DFT results

RbMnSe2 (space group I-4m2) by r2SCAN+rVV10 => electronic density of states near the Fermi level (within about 0.2 eV) 0.413 states/eV per atom, ⟨v$_{F}$⟩ 3.398 10⁵ m/s, spin polarisation in the vicinity of the Fermi level 100 %, largest on-site spin moment 4.048 μ_B
In2AlNSb2 (space group P3m1) by optB86b-vdW => electronic density of states near the Fermi level (within about 0.2 eV) 0.200 states/eV per atom